DFT results

[PBEsol] ordered Si0.5Ge0.5 (No. 51), at 3 gigapascals: lowest optical-branch frequency at the BZ center (negative for an imaginary mode) = 85.11 cm^-1
[PBE] ordered Ga0.5Al0.5N (No. 6): theoretical band gap = 2.8 eV
[PBEsol] Y2ScBN4 (No. 8): bulk elastic modulus = 83 GPa
[HSE06@PBE] CdMgSSe (P3m1), +1.5% biaxial strain in the (0001) plane, other dimensions held: theoretical smallest direct gap = 2.406 eV
[rev-vdW-DF2] CuInSn (No. 107): lattice parameter a = 3.195 angstrom, lattice parameter c = 12.40 angstrom, density ρ = 7.797 g/cm³, avg. NN distance rNN = 2.865 angstrom
[PBE] ThCr2Si2-type LaPd2As2, (001) plane strained biaxially by +2% (remark: without LO-TO splitting): maximum zone-center phonon frequency (no LO-TO splitting) = 227 cm^-1
[MS2] H12CuSnN2O6 (No. 2), (100) plane strained biaxially by -3%: harmonic average of the effective mass of holes over crystal directions = 2.334 m_e, largest single-site spin moment (m_max) = 0.690 Bohr magnetons
[SCAN] PtIr (No. 164): density of electronic states g(E) within roughly 0.2 eV on either side of the Fermi level = 1.167 states/eV per atom, average vF = 4.420 10⁵ m/s